DFT results

Rb2Sb2STe2Se (P1) by HSE -> volume 41 Å³/atom
KGaSnS4 (I-4) by TM -> energy of formation -0.8 eV/atom
Ca2La4CoNi3 (Cm), +2% (001) biaxial strain by r²SCAN -> longest distance from Ca to its first shell of neighbours 3.387 Å, strain normal to the (001) plane -2.347 %
Ir2InAl (P4/mmm) by r²SCAN -> density 14.46 g/cm³, mean distance to the nearest neighbour 2.650 Å, lattice constant a 2.983 Å, lattice constant c 6.792 Å, mean distance from the Al site to its 8 nearest neighbours 2.588 Å